{"formula": "rhombohedral ordered PbS₀.₅Se₀.₅", "sg": "No. 166", "xc": "r²SCAN", "heat of formation [eV per atom]": -0.7}
{"formula": "zinc-blende Si₀.₅Sn₀.₅", "xc": "SevenNet-l3i5 (machine-learned potential)", "heat of formation [eV per atom]": 0.2}
{"formula": "tetragonal Al2 In1 N1 P2", "sg": "No. 119", "xc": "PBE", "heat of formation [eV per atom]": -0.5}
{"formula": "GeSi5C5Sn", "sg": "P3", "xc": "PBE", "heat of formation [eV per atom]": 0.1}
{"formula": "orthorhombic scandium niobate", "sg": "No. 65", "xc": "LAK", "remark": "doubtful: it includes the strain energy of another functional's geometry", "heat of formation [eV per atom]": -3.3}
{"formula": "InGa2AlSe6", "sg": "R3", "xc": "PBE+D3(BJ)", "heat of formation [eV per atom]": -0.5}
{"formula": "rhombohedral Be-Ir-Ga-Al compound Be₂Ir₄GaAl", "sg": "No. 166", "xc": "LAK", "remark": "doubtful: it includes the strain energy of another functional's geometry", "heat of formation [eV per atom]": -0.7}
{"formula": "tetragonal Au2 O2 Se1", "sg": "No. 139", "xc": "PBE+D3", "heat of formation [eV per atom]": 0.6}
{"formula": "tetragonal rubidium lead cadmium fluoride (Rb₂PbCdF₆)", "sg": "No. 123", "xc": "PBEsol", "heat of formation [eV per atom]": -2.4}
{"formula": "rhombohedral barium lanthanum tantalum oxide (Ba₂LaTaO₆)", "sg": "No. 148", "xc": "vdW-DF-C09", "heat of formation [eV per atom]": -3.5}
{"formula": "hexagonal La-Hf-Bi compound LaHf₃Bi₅", "sg": "No. 189", "xc": "PET-OMat-S (machine-learned potential)", "heat of formation [eV per atom]": 0.3}
{"formula": "Sr2IrO4", "sg": "I4/mmm", "xc": "LAK", "remark": "doubtful: it includes the strain energy of another functional's geometry", "heat of formation [eV per atom]": -2.2}
{"formula": "Ba2SbNbTe6", "sg": "P-3m1", "xc": "PBEsol", "heat of formation [eV per atom]": -0.7}
{"formula": "ZrPt2Se6", "sg": "P-3m1", "xc": "PBE+D3(BJ)", "heat of formation [eV per atom]": -0.7}
{"formula": "AlPb2TaO6", "sg": "Pmm2", "xc": "SevenNet-l3i5 (machine-learned potential)", "heat of formation [eV per atom]": -2.2}
{"formula": "monoclinic Pd2 S2 Se1 Te1", "sg": "No. 4", "xc": "PBE", "remark": "doubtful: it includes the strain energy of another functional's geometry", "heat of formation [eV per atom]": -0.2}
{"formula": "orthorhombic cadmium tin sulfide (CdSn₅S₆)", "sg": "No. 35", "xc": "PET-OMat-S (machine-learned potential)", "remark": "doubtful: it includes the strain energy of another functional's geometry", "heat of formation [eV per atom]": -0.3}
{"formula": "tetragonal indium lanthanum niobium oxide (InLaNb₂O₇)", "sg": "No. 119", "xc": "PBEsol", "heat of formation [eV per atom]": -2.7}
{"formula": "trigonal In4 S1 Se1 Te2", "sg": "No. 156", "case": "P3m1 order with 12% unlike pairs", "xc": "MACE-MPA-0+D3(BJ) (machine-learned potential)", "heat of formation [eV per atom]": -0.4}
{"formula": "monoclinic Al1 B1 P2", "sg": "No. 12", "xc": "rev-vdW-DF2", "heat of formation [eV per atom]": -0.2}
{"formula": "ABW-type CsAlSiO₄", "xc": "PBEsol", "heat of formation [eV per atom]": -2.9}
{"formula": "hexagonal zinc telluride", "sg": "No. 186", "xc": "PBE", "heat of formation [eV per atom]": -0.5, "experiment": "ZnTe (F-43m): formation enthalpy -28.5 kcal/mol (298 K)"}
{"formula": "tetragonal Ba-Mn-Pb compound BaMnPb₂", "sg": "No. 139", "xc": "MACE-MPA-0 (machine-learned potential)", "heat of formation [eV per atom]": -0.1}
{"formula": "tetragonal Sr-V-Bi compound SrVBi₂", "sg": "No. 139", "xc": "SevenNet-0 (machine-learned potential)", "heat of formation [eV per atom]": -0.2}
{"formula": "LuGa2AlO6", "sg": "R3", "xc": "PBE", "heat of formation [eV per atom]": -2.5}
{"formula": "CaLa2TiO6", "sg": "P21/c", "xc": "LDA", "remark": "doubtful: it includes the strain energy of another functional's geometry", "heat of formation [eV per atom]": -3.7}
{"formula": "NaCl-type mercury sulfide", "case": "started as rocksalt", "xc": "rev-vdW-DF2", "heat of formation [eV per atom]": -0.1, "experiment": "HgS (P3121): formation enthalpy -58.2 kJ/mol (298 K, red form)"}
{"formula": "tetragonal erbium nickel antimonide (ErNi₂Sb₂)", "sg": "No. 129", "xc": "PBE", "heat of formation [eV per atom]": -0.5}
{"formula": "tetragonal indium gallium aluminum antimonide (In₂GaAlSb₄)", "sg": "No. 115", "xc": "PET-OMat-S+D3(BJ) (machine-learned potential)", "heat of formation [eV per atom]": 0.0}
{"formula": "trigonal Al1 B2 In1 N4", "sg": "No. 156", "xc": "MACE-MPA-0 (machine-learned potential)", "heat of formation [eV per atom]": -0.4}
{"formula": "monoclinic titanium iridium nickel silicide (Ti₄IrNi₃Si₄)", "sg": "No. 6", "xc": "r2SCAN+rVV10", "remark": "doubtful: it includes the strain energy of another functional's geometry", "heat of formation [eV per atom]": -0.9}
{"formula": "orthorhombic B1 C2 P1", "sg": "No. 17", "xc": "PW91", "heat of formation [eV per atom]": 0.2}